First-principles data

When GaZrPt2 (space group P63/mmc) is calculated with DFT-PBE, the mean atomic volume is 17.6 Å³/atom.